First-principles data

HSE06-D3(BJ)//r2SCAN+rVV10 with a CCSD(T) cluster correction gives the reaction GeH3SiH3(g) + H* → SiH3* + GeH4(g) (exchange with a surface group; the molecule's Si atom gives one of its own H atoms to the leaving group, and takes the surface's) at a surface Ge atom next to Si on 2×1-reconstructed silicon (001) surface passivated with hydrogen (2.36 nm² supercell) (remark: not checked against measurements) an activation barrier (from the adsorbed state) of 2.21 eV, a transition-state energy (relative to the separated reactants) of 1.71 eV, a reverse barrier (from the adsorbed products) of 2.29 eV and an overall barrier (largest rise from any state to a later one, desorption included) of 2.21 eV.
HSE06-D3(BJ)//r2SCAN+rVV10 with a ωB97M-V cluster correction gives the reaction N-H* + SiMe4 → N-SiMe3* + CH4 (first ligand exchange) on β-Si$_3$N$_4$(0001) with respective NH$_2$ and NH surface densities of 6.0 and 6.0 nm⁻² (1.50 nm² supercell) (remark: r2SCAN+rVV10 missed its lab check on barriers) an activation barrier (from the adsorbed state) of 2.42 eV, a transition-state energy (relative to the separated reactants) of 1.96 eV, a reverse barrier (from the adsorbed products) of 3.18 eV and an overall barrier (largest rise from any state to a later one, desorption included) of 2.42 eV.
rev-vdW-DF2//r2SCAN+rVV10 gives the etch step Cl2(g) → Cl (on a further Ge) + Cl (on a further Ge), with the surface's Ge-Ge and Ge-Ge parted, and Ge-H formed (the first reaction of Cl2 near the Ge-Ge back bond of (*Ge)2GeCl2; once the site has reacted with 1 HCl) on H-covered Ge(111) with one adatom bound to each topmost Ge (1.25 nm² surface cell) (remark: r2SCAN+rVV10 missed its lab check on barriers; a lower path may exist; another bond may react more easily) an activation barrier (from the adsorbed state) of 0.33 eV, a transition-state energy (relative to the separated reactants) of -0.01 eV, a reverse barrier of 1.08 eV and an overall barrier (largest rise from any state to a later one) of 0.33 eV.
r2SCAN+rVV10 gives the reaction GaCl3(g) + NH2* → NH(GaCl2)* + HCl(g) (exchange with a surface group; the two bonds swap partners) at a surface In atom on otherwise clean InN(10-10) surface (next to an H-covered N atom, in-plane cell area 1.61 nm²) (remark: not checked against measurements; a lower path may exist; no saddle was found; the surface rearranged as it relaxed) an activation barrier (from the adsorbed state) of 3.98 eV.
rev-vdW-DF2//r2SCAN+rVV10 predicts that the etch step (*Si)2(*SiI)SiI + NH3(g) → (*Si)2(*SiI)Si(NH2) + HI(g) (NH3 replacing I) on Si(100)-(2×1), with one I on each dimer atom (1.18 nm² cell) (remark: r2SCAN+rVV10 missed its lab check on barriers; a higher saddle may lie on the way; includes the strain of a crowded layer) has an activation barrier (from the adsorbed state) of 0.65 eV, a transition-state energy (relative to the separated reactants) of 0.49 eV and a reverse barrier (from an intermediate) of 0.76 eV.
ωB97M-V//r2SCAN+rVV10 with a CCSD(T) cluster correction predicts that the ligand transfer F* + CH3OH → OCH3* + HF, which hands OCH3 to a top Si atom (originally bonded to 3 O and 1 F) on low-cristobalite SiO$_2$(101) with 4.9 F per nm² (1.63 nm² surface cell) (remark: r2SCAN+rVV10 missed its lab check on barriers) has an activation barrier (from the adsorbed state) of 1.35 eV, a transition-state energy (relative to the separated reactants) of 0.92 eV, a reverse barrier (from the adsorbed products) of 0.97 eV and an overall barrier (largest rise from any state to a later one, desorption included) of 1.35 eV.
r2SCAN+rVV10 predicts that the etch step HF(g) → F (on 1 Ru) + H (on 3 Ru) (HF breaking its H-F bond) on (10-10)-oriented ruthenium with a clean surface (0.92 nm² surface cell) (remark: not checked against measurements; r2SCAN+rVV10's magnetism here may be an artefact) has an activation barrier (from the adsorbed state) of 0.31 eV and a reverse barrier of 0.98 eV.
RPBE//r2SCAN+rVV10 gives the etch step (*C)2(*CH)CH + H2O(g) → (*C)2CH(OH) + *CH2 (H2O breaking the C-C dimer bond) on (2×1)-reconstructed diamond(100), dimer atoms each terminated by one H (1.01 nm² surface cell) (remark: r2SCAN+rVV10 missed its lab check on barriers; the saddle may be that of another motion) an activation barrier (from the adsorbed state) of 3.61 eV, a transition-state energy (relative to the separated reactants) of 3.67 eV, a reverse barrier of 1.29 eV and an overall barrier (largest rise from any state to a later one) of 3.67 eV.
HSE06-D3(BJ)//r2SCAN+rVV10 predicts that the ligand transfer F* + B(CH3)3 → CH3* + BF(CH3)2, which hands CH3 to a top Al atom (originally bonded to 6 F) on α-AlF$_3$(01-12), six-coordinated site (1.92 nm² surface cell) (remark: r2SCAN+rVV10 missed its lab check on barriers; a higher saddle may lie on the way; the saddle may be that of another motion) has an activation barrier (from the adsorbed state) of 0.97 eV, a transition-state energy (relative to the separated reactants) of 0.35 eV and a reverse barrier (from the adsorbed products) of 1.06 eV.
HSE06-D3(BJ)//r2SCAN+rVV10 gives the etch step PF3(g) → F (on 1 Al) + PF2 (on 2 Al and 1 O) (PF3 breaking its P-F bond) on Al$_2$O$_3$(1-102) (α phase, clean surface) (1.22 nm² surface cell) (remark: not checked against measurements; the path starts from an adduct; the saddle covers only a later part of the step) an activation barrier (from the start of the path) of 0.01 eV and a transition-state energy (relative to the separated reactants) of -1.89 eV.
r2SCAN on r2SCAN+rVV10 geometries predicts that the reaction Si-O + NH3 → Si-NH2 + H-O of one molecule with one Si-O bond in Si$_{44}$O$_{66}$ model of amorphous SiOₓ with x = 1.5 (on average for 3 bonds taken as representative) (remark: barely checked against measurements; the glass is a bond-switching model; probably about 0.2 eV too low, to judge by coupled cluster on molecules; at some sites it includes the molecule's move from another atom, where it may react more easily) has an activation barrier (from the molecule's lowest state beside the bond) of 2.37 eV.
rev-vdW-DF2//r2SCAN+rVV10 predicts that the ligand transfer F* + AlCl(CH3)2 → Cl* + AlF(CH3)2, which hands Cl to a top Cd atom (originally bonded to 7 F) on CdF2(111) (1.50 nm² cell) (remark: r2SCAN+rVV10 missed its lab check on barriers; no saddle was found) has an activation barrier (from the adsorbed state) of 0.73 eV.
HSE06-D3(BJ)//r2SCAN+rVV10 gives the reaction GaCl(g) + H* → GaHCl* (insertion in a surface bond) at a surface Al atom on H-terminated AlN(0001) (H coverage of 3/4 monolayer, surface supercell of 1.00 nm²) (remark: not checked against measurements; a lower path may exist; other bonds change too) an activation barrier (from the start of the path) of 2.63 eV, a transition-state energy (relative to the separated reactants) of -0.17 eV and a reverse barrier of 2.40 eV.
r2SCAN+rVV10 gives the reaction O-SiH(NMe2)2* + H2O → O-SiH(NMe2)(OH)* + HNMe2 (co-reactant's ligand exchange; following O-H* + SiH(NMe2)3 → O-SiH(NMe2)2* + HNMe2; the grafted Si is bonded to one O of the surface) on hydroxylated monoclinic-phase HfO$_2$(-111) at 2.3 terminal plus 2.3 bridging OH per nm² (1.31 nm² supercell) (remark: this method missed its lab check on barriers; a higher saddle may lie on the way; the barrier may be largely the molecule's release from another site) an activation barrier (from the adsorbed state) of 1.05 eV and a transition-state energy (relative to the separated reactants) of -0.37 eV.
r2SCAN on r2SCAN+rVV10 geometries gives the reaction In-O + NH3 → In-NH2 + H-O of one molecule with one In-O bond in amorphous phase of In$_2$O$_3$ (for the bond with the lowest-energy transition state found) (remark: barely checked against measurements; a learned potential made the glass; probably about 0.2 eV too low, to judge by coupled cluster on molecules; the search is unsure in glasses with a metal) an activation barrier (from the molecule's lowest state beside the bond) of 0.32 eV.
rev-vdW-DF2//r2SCAN+rVV10 predicts that the reaction MoO2Cl2 → MoO2Cl* + Cl* (dissociative adsorption) on bare cubic TaN(100), distorted (1.54 nm² surface cell) (remark: r2SCAN+rVV10 missed its lab check on barriers; its electronic state is in doubt; other bonds change too; the ideal slab's distortion is peculiar to this cell; the saddle may be that of another motion) has an activation barrier (from the adsorbed state) of 0.94 eV, a transition-state energy (relative to the separated reactants) of -4.88 eV and a reverse barrier of 0.02 eV.
rev-vdW-DF2//r2SCAN+rVV10 gives the etch step XeF2(g) → F (on 1 Zn) + XeF (on 1 S) (XeF2 breaking its Xe-F bond) on bare ZnS(110) (zinc-blende phase) (1.22 nm² surface cell) (remark: not checked against measurements) an activation barrier (from the adsorbed state) of 0.36 eV, a transition-state energy (relative to the separated reactants) of -0.16 eV and a reverse barrier of 0.34 eV.